Task: estimate the HSE06-D3(BJ)//r2SCAN+rVV10 result for the reaction O-[C3H9Si]* + HfCp(OMe)3 → O-Hf(C5H5)(OMe)2* + [C3H9Si]OMe (HfCp(OMe)3 = (cyclopentadienyl)trimethoxohafnium) at a full inhibitor layer of (dimethylamino)trimethylsilane (bound by SiMe3(NMe2) + H* → SiC3H9* + C2H7N; 2.5 per nm²), less one molecule per cell, on amorphous HfO2 with 6.7 OH per 100 Å² of surface (A = 1.19 nm² per cell) (remark: not checked against measurements; from a constrained structure, not a true saddle; one patch of a glass that a learned potential made).
Answer: ΔE_TS (vs. separated reactants) -0.29 eV and activation barrier from the adsorbed state 1.39 eV